Compound	Symmetry	System	Method	Remark	Result
In2AgAu3Sn3	P3m1	-	OFR2	doubtful	density of states within about 0.2 eV of the Fermi level 0.295 states/eV per atom
LiTaSe3	Pnma, orthorhombic	-	r2SCAN	doubtful: the gap is so narrow that the bands may be inverted	hole mass (harmonic mean over directions) 0.716 m_e
FeCo2Rh	I-4m2, tetragonal	-	HISS	-	calculated band gap 0.0 eV
BeMg2SeTe2	Imm2, orthorhombic	-2.4% equibiaxial strain in (010)	PBEsol	-	volume 26 Å³/atom